First-principles data

WSTe (R3m), 2D slab, N = 2 layers by rVV10 (remark: doubtful) -> electron affinity 3.3 eV
InP (P42/mnm), (100) surface, 10.8 Å film by DFT (LDA) -> electron affinity 4.4 eV [expt.: InP (F-43m): electron affinity = 4.3 eV ((100) face, cleaned and annealed surface, UV photoemission)]
orthorhombic zinc germanium nitride (010) surface (Pna2₁), 12.8 Å thin film by DFT-PBEsol -> electron affinity 4.5 eV
AuBa₂O₂Br (11-20) surface (R-3m), 6.4 Å thin film by SCAN+rVV10 -> electron affinity 1.6 eV
MnK₂H₆ (110) surface (Fm-3m), 11.4 Å thin film by r2SCAN+rVV10 -> electron affinity 2.9 eV
ZnAuLaAs₂ (11-20) surface (P3m1), 6.5 Å thin film by vdW-DF3-opt1 -> electron affinity 3.7 eV
Al₂GaAsSb₂ (100) surface (I-4m2), 8.5 Å thin film by DFT-r2SCAN -> electron affinity 4.0 eV
Bi₂MgBa₂ (110) surface (Cmc2₁), 9.6 Å thin film by DFT-r2SCAN -> electron affinity 2.0 eV
TaMg₂N₃ (110) surface (C2/c), 5.0 Å thin film by HLE17 -> electron affinity 2.9 eV
Bi₂SSe₂, 2D slab by DFT (LDA) (remark: doubtful) -> electron affinity 5.7 eV
In3AlAs4 (P3m1), (11-20) surface, 6.3 Å film by optPBE-vdW -> electron affinity 4.4 eV
AlGaN₂ (010) surface (Pna2₁), 12.6 Å thin film by TASK -> electron affinity 1.9 eV